At the PBEsol+DMFT level, tetragonal LuFeNO (P4/mmm, tetragonal) shows a maximum PM-phase persistent d-shell moment of 3.815 Bohr magnetons and an instantaneous d-shell moment (maximum over sites) of 3.845 Bohr magnetons.
At the PBEsol+DMFT level, monoclinic CuHgCo2S4 (P2/m, monoclinic) shows a maximum PM-phase persistent d-shell moment of 0.257 Bohr magnetons, an instantaneous d-shell moment (maximum over sites) of 1.336 Bohr magnetons and a m*/m_band of 1.338.
According to PBEsol+DMFT, a neutral Fe vacancy (next to 6 Fe, 3 Nb and 3 Y) in YNb3Fe8 (P3m1) (36-atom cell) has a maximum PM-phase persistent d-shell moment of 1.205 Bohr magnetons and an instantaneous d-shell moment (maximum over sites) of 2.154 Bohr magnetons.
According to PBEsol+DMFT, Y2MnPt3Al4 (P-4m2) has a maximum PM-phase persistent d-shell moment of 3.245 Bohr magnetons and an instantaneous d-shell moment (maximum over sites) of 3.451 Bohr magnetons.